Task: estimate the PET-OMat-S (machine-learned potential) result for WFeSe₄ [P2/c] (remark: without LO-TO splitting).
Answer: top zone-centre optical mode 274 cm-1

Task: estimate the DFT (PBEsol) result for PtLiRbF₆ [P312] (remark: without LO-TO splitting).
Answer: top zone-centre optical mode 582 cm-1